trigonal MgIr₂Sn₂ in P-3m1, +0.75% equibiaxial strain in (11-20) by HISS+SOC -> calculated band gap E_g 0.00 eV
orthorhombic CrPd₄Au in Pmmm by AM05 -> net magnetization 0.50 μ_B/atom
monoclinic In₂Sc₃P₄N in Cm by r2SCAN+D3(BJ) -> atomic volume 18.5 Å3/atom
hexagonal YZrCu₂Ga₂ in P-6m2 by SOGGA11 -> enthalpy of formation -0.53 eV atom⁻¹
cubic Ni₃In in Pm-3m by PBEsol -> atomic volume 12.5 Å3/atom
ZnP2 in I4122 by PET-OMAD-S (machine-learned potential) -> enthalpy of formation -0.17 eV atom⁻¹ [expt.: ZnP2 (phase not stated): formation enthalpy -24.3 kcal/mol, or -0.351 eV/atom (298 K)]
cubic MgIn₃ in Pm-3m by r²SCAN -> density 6.299 g cm⁻³, mean nearest-neighbour (NN) spacing 3.251 angstrom, a 4.598 angstrom, average nearest-neighbor distance at the 12-coordinate In site 3.251 angstrom [expt.: a = 4.6 Å (L1_2 (AuCu3 type))]
FrCoF6 in R-3, on the lattice of FrRhF6 by r2SCAN+rVV10 -> net magnetization 0.25 μ_B/atom
cubic CdO in Fm-3m, -0.75% equibiaxial strain in (110) by HSE06 -> softest optical mode frequency at q = 0 (negative if unstable) 245.2 cm⁻¹
hexagonal FeCo₄Mn in P6/mmm, [0001] axis strained uniaxially by -1.2% by r²SCAN (remark: doubtful) -> atomic volume 11.6 Å3/atom
orthorhombic CuSn₅ in Cmmm by r²SCAN -> atomic volume 24.3 Å3/atom
Zn2GeSiAs4 in I-42m by r²SCAN (remark: without LO-TO splitting) -> highest-frequency Γ mode without LO–TO splitting 402 cm⁻¹